ordered Hf0.5Zr0.5O2 in Pc, La_Zr defect, net spin 2 μB at charge +1 and 1 μB at charge 0 / HSE06 (remark: the same atoms are lower as another defect; from an extrapolated curve; such barriers missed their lab check, and real ones can be far lower) / classical capture barrier from the configuration-coordinate curves (electron capture at charge +1) 2.27 eV